the first intermediate in the aqueous cleavage of the B-N bond of B(NH2)(OH)-NHB(NH2)2 (a cluster model of boron nitride) by H3PO4 (3 further explicit waters, etchant at 1 mol/L, associative path; at this point: adduct) was studied in ωB97M-V/SMD//B3LYP-D4, where its B-N Wiberg bond order (bond to the leaving group) equals 0.83, its intrinsic atomic orbital charge on the central B equals 0.82 e and its intrinsic atomic orbital charge on the leaving N equals -0.84 e.